DFT results

r2SCAN+rVV10 run on N substituting for O at the 180° domain wall on (010) in ferroelectric orthorhombic (Pca2_1) HfO2, with the tetragonal pattern kept and the polar layers in register, at -1% biaxial strain across the polar axis, charge -1, defect at (0.25, 0.25, 0.25) of the non-polar parent's cell, 4-fold O site, one defect per 53 Å² of wall, wall moving with oxygen staying in its cation tetrahedron (remark: not checked against measurements) finished: activation energy for motion of an equal area of pristine domain wall = 0.213 eV
rev-vdW-DF2//r2SCAN+rVV10 run on Cu(111) (clean surface), reaction MoCl5 → MoCl5* (between the inhibitors) at a full inhibitor layer of acetic acid (bound by AcOH → C2H3O2* + ½ H2; 6.7 per nm²), less one molecule per cell,, supercell area of 1.48 nm² (remark: not checked against measurements; the adsorbed precursor is ionized, so this holds only at about one per cell; the inhibitors move aside, over an unknown barrier; the top may be a constrained point on the way into the layer) finished: surface reaction barrier starting from the adsorbed state = 0.63 eV
HISS run on peroxide defect formed by hole self-trapping (charge state +2) in amorphous In-Ga-Zn-O (In:Ga:Zn = 4:1:1), on atoms within a few Å of an O site at the top of the valence band, originally bonded to Zn at 2.01 Å, Zn at 2.02 Å, In at 2.13 Å, In at 2.27 Å (remark: a learned potential made the glass; not checked against measurements, and a related check on crystals missed; one site in one model) finished: (0/2+) defect level below the bottom of the conduction band = 1.47 eV, (0/2+) defect level above the top of the valence band = 1.51 eV
r2SCAN+rVV10 run on bare Mo(110) slab, Si atom (in SiH; bonded to H, and to 3 Mo of the surface) of reacted SiH2Cl2 (split into SiH2 (on Mo) and 2 × Cl (on Mo)), adsorbate coverage of 0.89 per nm² (remark: other products may be lower) finished: bonded Si–H distance = 1.49 Å, shortest Si–Mo_surf bond distance = 2.47 Å, longest adsorbate–surface Si–Mo bond = 2.53 Å, height h above the top non-H atom of the adsorbate-free slab = 1.8 Å
HISS run on an O vacancy near the interface of amorphous Al2O3 on amorphous InGaZn4O7, 5.0 Å into the amorphous InGaZn4O7 from interface 1, at a site bonded to 1 Ga + 3 Zn (remark: one site in one model; a metastable level in HSE06; includes a wider rearrangement of the stack; the same calculation in HSE06 missed its lab check) finished: +1/0 trap level above the valence band edge of amorphous InGaZn4O7 = 1.72 eV
LAK on r2SCAN geometries run on In-Ga-Zn oxide (amorphous, 2:2:1 metal atomic ratio), O atom (bonded to 2 Ga and 1 Zn; 2.61 Å from the defect) at interstitial H (charge +1; as a hydroxyl; nearest metals Ga at 2.5 Å, In at 2.7 Å, Ga at 2.8 Å, Zn at 2.8 Å and In at 2.9 Å) (remark: such values missed their lab check; a learned potential made the glass) finished: ¹⁷O QCC (C_Q) = 5.18 MHz
B2GP-PLYP-D3(BJ)//ωB97X-D3(BJ) run on gas-phase dissociative ionization e⁻ + ZnEt2(NHMe2) → ZnEt(NHMe2)⁺ + C2H5 + 2 e⁻ (remark: not checked against measurements) finished: thermodynamic threshold (T = 0 K) = 7.49 eV
PBEsol on rescaled r2SCAN geometries run on NiSi [Pnma], free-standing (001) nanofilm (thickness 0.84 nm), atomic layers: 12, termination: Si on Ni (both surfaces), as-cut outer layer spacing: 0.59 Å, adsorbate: F (ordered, top surface), coverage: 5.9 atoms/nm², temperature: 300 K, current direction: [010] (remark: not checked against measurements; for the clean film: a slightly lower magnetic state may exist) finished: ballistic conductance relative to the clean film along the same crystal direction = 0.932
DFT (r2SCAN) run on filled skutterudite Pt4BaGe12, DFT-r2SCAN optimised crystal structure finished: ρ₀ × λ, isotropic constant electron mean free path = 19.4 ×10⁻¹⁶ Ω m²
rev-vdW-DF2 run on α-In2Se3 homobilayer in the AbBcA BaCcB configuration with both tetrahedrally coordinated sides at the outer surfaces, under a normal load of 8 GPa, stacking sequence read from the bottom, uppercase = anion (remark: not checked against measurements; rough, as the gap is nearly or fully closed; a layer's own planes slip at some shifts, so it may keep its form only by symmetry; the stacking is a saddle in r2SCAN+rVV10 once the layers' own planes may shear; sensitive to the choice of valence shells) finished: interlayer separation measured between the facing planes of atoms = 2.274 Å
PBE0-D3(BJ)//ωB97X-D3(BJ) run on gas-phase dissociative attachment (e + C2HF → CH⁻ + CF), parent molecule: fluoroacetylene (remark: not checked against measurements) finished: thermodynamic threshold (T = 0 K) = 6.25 eV
r2SCAN on r2SCAN+rVV10 geometries run on clean monoclinic ZrO2(-111) slab, surface Zr atom (bonded to 6 O, and to Cl of the adsorbate; 1.4 Å below the adsorbate-free surface's top heavy atom; one of 2 alike) beside reacted AlCl3 (split into AlCl2 (on O and Zr) and Cl (on Zr)), adsorbate coverage of 0.75 per nm² (remark: other products may be lower) finished: atoms-in-molecules (AIM) charge on Zr in the ground state = 2.62 e, net Bader charge of the core-ionized zirconium atom, core-hole charge included = 2.66 e, initial-state Zr 3d5/2 CLS range over like atoms (max − min) = 0.21 eV